* Ti2OsPd in Pm-3m: DFT-PBE ΔHf -0.57 eV per atom
* silicon tetrafluoride (SiF4) in I-43m: r2SCAN+D4 ΔHf -3.40 eV per atom
* Th2Os2I in P6_3/mmc: r2SCAN+rVV10 ΔHf -0.51 eV per atom
* Cu2Hg2Se2IBr in Pmma: HSE06+D3 ΔHf -0.31 eV per atom
* Cs2TlSrBr5 in Ima2: DFT-r2SCAN ΔHf -1.90 eV per atom
* PtRhTe2 in R3m: r2SCAN+rVV10 ΔHf -0.27 eV per atom
* BiAl4Se5 in Amm2: r2SCAN+rVV10 ΔHf -0.81 eV per atom
* UReC2 in Pnma: DFT-r2SCAN ΔHf -0.26 eV per atom
* RbNa2NiO2 in I4/mmm: DFT-r2SCAN ΔHf -1.20 eV per atom
* K3Mg4H12 in Im-3m: DFT-r2SCAN ΔHf -0.18 eV per atom
* Li2NiGa4 in P4/mmm: DFT-r2SCAN ΔHf -0.29 eV per atom
* LiNbCo2H6 in Fm-3m, no spin: DFT-r2SCAN ΔHf -0.06 eV per atom
* Cs2AgCuF6 in P42/mnm: DFT-r2SCAN ΔHf -2.23 eV per atom
* K2HAsO4 in P21: DFT-r2SCAN ΔHf -1.70 eV per atom
* KNbWO6 in Imma: DFT-r2SCAN ΔHf -2.58 eV per atom
* RbSi3As3 in C2/m, no spin: DFT-r2SCAN ΔHf -0.30 eV per atom